Task: estimate the PBE+D3(BJ) result for Bi1 Sb3 Te6 [Cm, #8].
Answer: mean interlayer distance 9.982 Å

Task: estimate the PBE+D3(BJ) result for Se4 Sn1 Ti1 [C2/m, #12].
Answer: mean interlayer distance 5.800 Å

Task: estimate the PBE+D3(BJ) result for Hf1 Se4 Ta1 [C2/m, #12].
Answer: mean interlayer distance 6.093 Å

Q: What does PBE+D3(BJ) give for S6 Sn1 Ta1 Zr1 [Cm, #8]?
A: The mean interlayer distance is 5.698 Å.

Q: What does PBE+D3(BJ) give for In6 S1 Se5 [Cm, #8]?
A: The mean interlayer distance is 8.269 Å.

Q: What does r2SCAN+D3(BJ) give for Sb4 Se3 Te3 [C2/m, #12]?
A: The mean interlayer distance is 10.02 Å.

Task: estimate the r2SCAN+rVV10 result for a 2D sheet of Ge2 Se1 Te1 [Pmc21, #26] (2 layers) (remark: doubtful: the cells may differ in a second way, such as a distortion that only some of them made, so their differences needn't come from the stated change).
Answer: mean interlayer distance 6.049 Å

Task: estimate the rev-vdW-DF2 result for MnPSe3 (manganese phosphorus triselenide) [C2/m, #12].
Answer: mean interlayer distance 6.637 Å